r2SCAN meta-GGA predicts that potassium peroxychromate (K3Cr(O2)4) (space group I-42m) has a mean atoms-in-molecules (AIM) basin volume for K of 18.7 Å³, a mean atoms-in-molecules (AIM) basin volume for Cr of 6.3 Å³ and a mean atoms-in-molecules (AIM) basin volume for O of 13.4 Å³. r2SCAN+U gives IrMnAsO6 (space group P-31c) a mean atoms-in-molecules (AIM) basin volume for Mn of 9.6 Å³, a mean atoms-in-molecules (AIM) basin volume for Ir of 11.5 Å³, a mean atoms-in-molecules (AIM) basin volume for As of 6.1 Å³ and a mean atoms-in-molecules (AIM) basin volume for O of 11.6 Å³. r2SCAN+rVV10 gives Rb2HfBr2Cl4 (space group I4/mmm) a mean atoms-in-molecules (AIM) basin volume for Rb of 28.1 Å³, a mean atoms-in-molecules (AIM) basin volume for Hf of 11.6 Å³, a mean atoms-in-molecules (AIM) basin volume for Br of 36.4 Å³ and a mean atoms-in-molecules (AIM) basin volume for Cl of 31.7 Å³. r2SCAN meta-GGA predicts that ZnAgMg (space group P-6m2) has a mean atoms-in-molecules (AIM) basin volume for Mg of 6.4 Å³, a mean atoms-in-molecules (AIM) basin volume for Ag of 25.3 Å³ and a mean atoms-in-molecules (AIM) basin volume for Zn of 20.2 Å³. r2SCAN+rVV10 predicts that C16H12F6N2O2Pd (space group P-1) has a mean atoms-in-molecules (AIM) basin volume for N of 11.9 Å³, a mean atoms-in-molecules (AIM) basin volume for H of 6.4 Å³, a mean atoms-in-molecules (AIM) basin volume for Pd of 18.1 Å³, a mean atoms-in-molecules (AIM) basin volume for C of 8.8 Å³, a mean atoms-in-molecules (AIM) basin volume for O of 14.3 Å³ and a mean atoms-in-molecules (AIM) basin volume for F of 15.2 Å³. r2SCAN+rVV10 gives C10H20N2NiS4 (space group P2_1/c) a mean atoms-in-molecules (AIM) basin volume for N of 11.0 Å³, a mean atoms-in-molecules (AIM) basin volume for H of 6.7 Å³, a mean atoms-in-molecules (AIM) basin volume for Ni of 12.9 Å³, a mean atoms-in-molecules (AIM) basin volume for C of 8.9 Å³ and a mean atoms-in-molecules (AIM) basin volume for S of 27.7 Å³. r2SCAN+U gives Ni2CaO4 (space group C2/m) a mean atoms-in-molecules (AIM) basin volume for Ca of 12.5 Å³, a mean atoms-in-molecules (AIM) basin volume for Ni of 8.2 Å³ and a mean atoms-in-molecules (AIM) basin volume for O of 12.4 Å³. r2SCAN+rVV10 predicts that In2TlNaCl4 (space group P2/m) has a mean atoms-in-molecules (AIM) basin volume for Na of 10.0 Å³, a mean atoms-in-molecules (AIM) basin volume for Tl of 30.2 Å³, a mean atoms-in-molecules (AIM) basin volume for In of 30.6 Å³ and a mean atoms-in-molecules (AIM) basin volume for Cl of 33.3 Å³. r2SCAN meta-GGA predicts that Ga16Fe3Sc4 (space group P4/mmm) has a mean atoms-in-molecules (AIM) basin volume for Sc of 11.6 Å³, a mean atoms-in-molecules (AIM) basin volume for Fe of 13.6 Å³ and a mean atoms-in-molecules (AIM) basin volume for Ga of 18.0 Å³. r2SCAN meta-GGA gives ordered YAs0.75P0.25 (space group Cmmm) a mean atoms-in-molecules (AIM) basin volume for Y of 15.4 Å³, a mean atoms-in-molecules (AIM) basin volume for As of 33.4 Å³ and a mean atoms-in-molecules (AIM) basin volume for P of 32.1 Å³. r2SCAN+U gives CeLiCs2I6 (space group Fm-3m) a mean atoms-in-molecules (AIM) basin volume for Cs of 45.0 Å³, a mean atoms-in-molecules (AIM) basin volume for Li of 4.3 Å³, a mean atoms-in-molecules (AIM) basin volume for Ce of 21.9 Å³ and a mean atoms-in-molecules (AIM) basin volume for I of 55.6 Å³. r2SCAN+rVV10 predicts that AcTlSe2 (space group R-3m) has a mean atoms-in-molecules (AIM) basin volume for Tl of 33.0 Å³, a mean atoms-in-molecules (AIM) basin volume for Ac of 26.1 Å³ and a mean atoms-in-molecules (AIM) basin volume for Se of 38.1 Å³. r2SCAN meta-GGA predicts that In3Co2Y3 (space group C2/m) has a mean atoms-in-molecules (AIM) basin volume for Y of 17.8 Å³, a mean atoms-in-molecules (AIM) basin volume for Co of 18.9 Å³ and a mean atoms-in-molecules (AIM) basin volume for In of 30.3 Å³. r2SCAN meta-GGA gives Ba2CaCrO6 (space group Fm-3m) a mean atoms-in-molecules (AIM) basin volume for Ba of 22.1 Å³, a mean atoms-in-molecules (AIM) basin volume for Ca of 10.6 Å³, a mean atoms-in-molecules (AIM) basin volume for Cr of 5.8 Å³ and a mean atoms-in-molecules (AIM) basin volume for O of 12.9 Å³. r2SCAN meta-GGA predicts that VCaNaO4 (space group Cmcm) has a mean atoms-in-molecules (AIM) basin volume for Na of 8.0 Å³, a mean atoms-in-molecules (AIM) basin volume for Ca of 13.2 Å³, a mean atoms-in-molecules (AIM) basin volume for V of 7.5 Å³ and a mean atoms-in-molecules (AIM) basin volume for O of 17.1 Å³. r2SCAN meta-GGA gives LaPdZnAl2 (space group Imm2) a mean atoms-in-molecules (AIM) basin volume for La of 22.8 Å³, a mean atoms-in-molecules (AIM) basin volume for Pd of 28.0 Å³, a mean atoms-in-molecules (AIM) basin volume for Zn of 18.5 Å³ and a mean atoms-in-molecules (AIM) basin volume for Al of 15.9 Å³. r2SCAN+U predicts that PuCeNa2Br8 (space group P2/m) has a mean atoms-in-molecules (AIM) basin volume for Na of 10.1 Å³, a mean atoms-in-molecules (AIM) basin volume for Ce of 21.3 Å³, a mean atoms-in-molecules (AIM) basin volume for Pu of 21.8 Å³ and a mean atoms-in-molecules (AIM) basin volume for Br of 43.3 Å³. r2SCAN meta-GGA gives ErNiP (space group P63/mmc) a mean atoms-in-molecules (AIM) basin volume for Er of 14.6 Å³, a mean atoms-in-molecules (AIM) basin volume for Ni of 14.6 Å³ and a mean atoms-in-molecules (AIM) basin volume for P of 19.8 Å³. r2SCAN meta-GGA predicts that LiZrSe2 (space group P-3m1) has a mean atoms-in-molecules (AIM) basin volume for Li of 3.7 Å³, a mean atoms-in-molecules (AIM) basin volume for Zr of 14.3 Å³ and a mean atoms-in-molecules (AIM) basin volume for Se of 31.5 Å³. r2SCAN+rVV10 gives alpha-mercury(I) molybdate (space group C2/c) a mean atoms-in-molecules (AIM) basin volume for Hg of 23.9 Å³, a mean atoms-in-molecules (AIM) basin volume for Mo of 9.2 Å³ and a mean atoms-in-molecules (AIM) basin volume for O of 13.7 Å³. r2SCAN meta-GGA gives AlSrGeF (space group P4/nmm) a mean atoms-in-molecules (AIM) basin volume for Sr of 17.9 Å³, a mean atoms-in-molecules (AIM) basin volume for Al of 8.9 Å³, a mean atoms-in-molecules (AIM) basin volume for Ge of 38.0 Å³ and a mean atoms-in-molecules (AIM) basin volume for F of 14.4 Å³. r2SCAN meta-GGA predicts that Cu5Pt6Cr (space group Immm) has a mean atoms-in-molecules (AIM) basin volume for Cr of 9.2 Å³, a mean atoms-in-molecules (AIM) basin volume for Pt of 17.2 Å³ and a mean atoms-in-molecules (AIM) basin volume for Cu of 10.2 Å³. r2SCAN meta-GGA predicts that Pd2Lu5Sb (space group I4/mcm) has a mean atoms-in-molecules (AIM) basin volume for Lu of 18.1 Å³, a mean atoms-in-molecules (AIM) basin volume for Pd of 29.4 Å³ and a mean atoms-in-molecules (AIM) basin volume for Sb of 39.2 Å³. r2SCAN meta-GGA gives PdMn2Te4 (space group C2/m) a mean atoms-in-molecules (AIM) basin volume for Mn of 12.9 Å³, a mean atoms-in-molecules (AIM) basin volume for Pd of 18.5 Å³ and a mean atoms-in-molecules (AIM) basin volume for Te of 32.0 Å³. r2SCAN+rVV10 predicts that AgICl2 (space group C2/m) has a mean atoms-in-molecules (AIM) basin volume for Ag of 19.4 Å³, a mean atoms-in-molecules (AIM) basin volume for I of 37.9 Å³ and a mean atoms-in-molecules (AIM) basin volume for Cl of 25.6 Å³. r2SCAN meta-GGA gives MnCr8 (space group I4/mmm) a mean atoms-in-molecules (AIM) basin volume for Cr of 13.1 Å³ and a mean atoms-in-molecules (AIM) basin volume for Mn of 13.5 Å³. r2SCAN meta-GGA gives dirubidium selenate (Rb2SeO4) (space group Pnma) a mean atoms-in-molecules (AIM) basin volume for Rb of 25.8 Å³, a mean atoms-in-molecules (AIM) basin volume for Se of 8.3 Å³ and a mean atoms-in-molecules (AIM) basin volume for O of 18.2 Å³. r2SCAN+U gives Co6Bi4O19 (space group R3) a mean atoms-in-molecules (AIM) basin volume for Bi of 16.2 Å³, a mean atoms-in-molecules (AIM) basin volume for Co of 6.4 Å³ and a mean atoms-in-molecules (AIM) basin volume for O of 11.0 Å³. r2SCAN+U+rVV10 predicts that CsNiCl3 (space group P63/mmc) has a mean atoms-in-molecules (AIM) basin volume for Cs of 35.6 Å³, a mean atoms-in-molecules (AIM) basin volume for Ni of 9.9 Å³ and a mean atoms-in-molecules (AIM) basin volume for Cl of 28.0 Å³. r2SCAN+rVV10 gives Cd2TlCs3Br8 (space group P-3m1) a mean atoms-in-molecules (AIM) basin volume for Cs of 43.3 Å³, a mean atoms-in-molecules (AIM) basin volume for Tl of 29.4 Å³, a mean atoms-in-molecules (AIM) basin volume for Cd of 21.4 Å³ and a mean atoms-in-molecules (AIM) basin volume for Br of 44.8 Å³. r2SCAN meta-GGA gives samarium oxide fluoride (SmOF) (space group Pnma) a mean atoms-in-molecules (AIM) basin volume for Sm of 14.8 Å³, a mean atoms-in-molecules (AIM) basin volume for O of 12.4 Å³ and a mean atoms-in-molecules (AIM) basin volume for F of 12.5 Å³. r2SCAN meta-GGA gives InAgPtRh (space group F-43m) a mean atoms-in-molecules (AIM) basin volume for Rh of 16.8 Å³, a mean atoms-in-molecules (AIM) basin volume for Pt of 19.3 Å³, a mean atoms-in-molecules (AIM) basin volume for Ag of 14.9 Å³ and a mean atoms-in-molecules (AIM) basin volume for In of 14.3 Å³.